DFT results

chalcopyrite CuGaSe2 [I-42d]; PET-MAD-S 1.6 (machine-learned potential); direction-averaged lattice contribution to the thermal conductivity at 300 K 6.295 W/m-K; lattice contribution to the thermal conductivity normal to the c axis at 300 K 6.125 W/m-K; lattice thermal conductivity in the c direction at 300 K 6.633 W/m-K; average κL at 300 K (isotopically pure) 6.338 W/m-K